Task: estimate the r²SCAN result for hexagonal Nb₂GaN in P6₃/mmc.
Answer: perceptual lightness L* 80, CIE a* 0.00, b* 0.00 and C* 1

Task: estimate the r²SCAN result for tetragonal Ni₃RhPt₂ in P4/mmm.
Answer: perceptual lightness L* 87, CIE a* 1, b* 3 and C* 3